At the PBEsol on r²SCAN geometries level, an Bi atom dissolved interstitially in amorphous Ti47N33O20 (atom relaxed after insertion at the largest voids, unweighted mean over sites) (remark: the same calculation in r2SCAN missed its lab check; a learned potential made the glass; other atoms move most in some hops; single hops understate the barrier to diffusion) shows a minimum single-hop barrier of 2.33 eV and a solution energy at the transition state of the lowest-barrier hop (bulk Bi reference) of 3.98 eV.
According to G0W0@ωB97X-D3(BJ)//ωB97X-D3(BJ), gaseous Ge(OH)3 (name: trihydroxogermanium) (remark: not checked against measurements) has a binding energy of occupied level 7 counted down from the HOMO, degenerate levels counted once of 14.6 eV, a binding energy of occupied level 8 counted down from the HOMO, degenerate levels counted once of 17.2 eV, a binding energy of occupied level 9 counted down from the HOMO, degenerate levels counted once of 19.2 eV, a binding energy of occupied level 10 counted down from the HOMO, degenerate levels counted once of 30.8 eV and a binding energy of occupied level 11 counted down from the HOMO, degenerate levels counted once of 31.5 eV.
At the r²SCAN+rVV10 level, the etch step (*Ge)2(*GeH)Ge(CH3) + HF(g) → (*Ge)2GeF(CH3) + *GeH2 (HF breaking the Ge-Ge dimer bond) on Ge(100)-(2×1), with one H on each dimer atom (1.28 nm² cell) shows a difference in outward supercell dipole between the transition state and the starting surface (TS minus surface) of -0.15 e Å, a partial atomic charge (Hirshfeld) of the reacting F in the transition structure of -0.16 e, a partial atomic charge (Hirshfeld) of the reacting H in the transition structure of 0.07 e and a Δμ⊥ per cell (initial surface → adsorbed products, outward positive) of -0.09 e Å.
At the r2SCAN level, N replacing Si at a full screw dislocation in Si [Fd-3m, cubic] (Burgers vector 1/2⟨110⟩, line along ⟨110⟩, core structure: glide set, reconstructed with a double period, one defect per 15.4 Å of line) (remark: not checked against measurements) shows a (+1/0) transition level above the bulk valence band maximum for the defect in bulk material of 0.14 eV and a (0/-1) transition level above the bulk valence band maximum for the defect in bulk material of 0.68 eV.
According to finite-field PBEsol, those unreacted O-H bonds that were held in place (4 per cell) around the step O-H* + AlEt3 → O-AlEt2* + C2H6 on hydroxylated (-111)-oriented monoclinic HfO2 surface with 2.3 × 10¹⁴ terminal and 2.3 × 10¹⁴ bridging OH per cm² (1.3 nm² supercell) (remark: not checked against measurements; the product may have lower forms; each bond is taken as a local mode) has a total IR absorption intensity of these bonds' stretches in the step's product state (E-field along the surface normal) of 74 km/mol.
According to dielectric-dependent range-separated hybrid r²SCAN, MoSi2N4 (monolayer, freestanding) with C in place of one inner N atom has a charge state with the lowest formation energy at midgap EF of -1 e, a most positive stable charge state of 0.00 e and a most negative thermodynamically stable charge of -1 e.
According to PBEsol on HSE06 geometries, Ta_Al in corundum (Al2O3) (charge -1, spin 3/2, about C3 symmetry, nucleus: O with 4 Al at 1.85 to 2.00 Å, 3.23 Å from the atom with the most spin, mean of 3 alike) has an a_iso(¹⁷O) of -2.21 MHz, a ¹⁷O anisotropic hfi parameter (A∥ − a)/2 of -0.50 MHz, a ¹⁷O quadrupolar coupling constant CQ of 2.14 MHz and a ∫(ρ↑ − ρ↓) dV over the atom's Voronoi cell of 0.018 electrons.
At the r2SCAN level, ZrN [Fm-3m, cubic] (constant hydrostatic P = 8 GPa, tension ∥ [100], other σij relaxed, σ and ε referenced to the state under P alone) (remark: past the first instability in r2SCAN) shows a min. Zr-N distance at max. stress (neighbors defined at zero strain) of 2.23 Å and a d_max(Zr–N) at peak stress over pairs that are neighbors at zero strain of 2.58 Å.
According to BEEF-vdW on rev-vdW-DF2 geometries, an ordered monolayer of the thiol C12H26S (R-SH → RS* + ½ H2, R = dodecyl) on bare tetragonal W2N(001), of the β-Mo2N type (remark: this kind of calculation missed its lab check) has an optimal packing density in terms of energy per molecule, comparing 3.64 and 5.46 of 3.64 molecules/nm².
According to r²SCAN+rVV10, a loss peak (mostly the bend of OH bonded to Hf and Si) in the infrared difference spectrum (after less before, reacting groups only, field normal to the surface, 20 cm-1 line width) of the step O-HfI3* + H2O → O-HfI2(OH)* + HI (earlier: HfI4 binds at O-H and loses I as HI) on (101) surface of α-cristobalite SiO2 with 4.9 Q³ silanols/nm² (1.6 nm² supercell) (remark: not checked against measurements; the product may have lower forms) has an IR band strength lost per cell, taken as that of one line with the same peak amplitude of 110 km/mol.
According to optB88-vdW//rev-vdW-DF2, F-precovered Ir(211) (11.0 F per nm²) with adsorbed IrF6 (1.09 nm² surface supercell) (remark: a rough estimate, and no saddle; the path's top lies elsewhere) has a barrier to passage of the molecule through the surface layer, measured from the gas phase of -0.05 eV.
At the PBEsol ΔSCF on r²SCAN+rVV10 geometries level, a surface Al atom (bonded to 3 N and F; 1.8 Å below the adsorbate-free surface's top heavy atom) beside intact adsorbed EtSH on F/AlN(0001) at θ = 0.75 F per surface Al (coverage = 1.00/nm2) (remark: its lab check passed, but had no case like this; the slab has an unscreened polarization field; the slab's own field lowers the top's lines by roughly 0.55 eV against the substrate's; its calibration, in a metal, may not carry over; a bond of the surface opens) shows an Al 2p3/2 core-level binding energy (CLBE, from the surface's pre-adsorption vacuum level, aligned to one measured peak) of 80.68 eV.
At the PBEsol + Landauer transport level, W on the Sc site at the Σ5 (310)[001] symmetric tilt grain boundary of L1_2 Al3Sc (solute coverage of 1.89 nm⁻²) (remark: the same calculation in r2SCAN missed its lab check on pure metals' clean boundaries; may not be converged) shows a solute-induced increase in specific grain boundary resistance of 0.18 fΩ m², a specific resistance (resistance × area) of 1.94 fΩ m², a R̄ of 53.0 % and a Landauer–Büttiker conductance per unit area of 0.2732 ×10¹⁵ S/m².
According to PBEsol on r²SCAN+rVV10 geometries, a short-circuited metal-insulator-metal stack (metal: Mo(111), insulator: wurtzite Al0.86B0.14N(0001)) (t = 8 cation layers, ordered zigzag chains of minority cations, bcc Mo strained to film, monodomain, abrupt interfaces) (remark: not checked against measurements) has an electric field across the film thickness (negative when opposing the polarisation) of -4.1 MV/cm.
At the detailed balance with unit sticking on optB88-vdW//rev-vdW-DF2 level, CH3CHCH2 adsorbed on the Al/Ru-terminated RuAl(110) surface (remark: the same calculation in rev-vdW-DF2 missed its lab check on binding energies) shows a log10 of the rate constant for desorption in s⁻¹ at 200 °C of 4.2, a log10 of the rate constant for desorption in s⁻¹ at 300 °C of 6.5 and a log10 of the rate constant for desorption in s⁻¹ at 400 °C of 8.1.
According to a mean-field microkinetic model on rev-vdW-DF2 (worse than guessing on published processes), the MoCp(CO)2(NO)/O2/NH3 thermal ALD process for Mo on Mo(110) (doses: 10 Pa for 2 s then 100 Pa for 10 s then 100 Pa for 10 s, with 5 s purges) (remark: this model missed its lab check; the model has no sink for the precursor's carbon, so any that stays limits growth; saturation is unsure, as dense layers rebuild the surface; self-limited growth, with solid MoN favoured; the cycles swing, perhaps falsely, and their mean is taken) has a net growth per cycle (GPC) of Mo at 400 °C of 0.32 atoms/nm².